Calculated properties

| compound | system | functional | remark | dopant–vacancy pair binding energy, adjacent Pd vacancy, positive if attractive [eV] |
|---|---|---|---|---|
| In at an Pd site in a-Pd₈₀Si₂₀ | averaged over sites | PBEsol on r2SCAN geometries | not checked against measurements; a learned potential made the glass; only 2 sites gave a value; sites were chosen for an easy hop of the host's atom | 0.16 |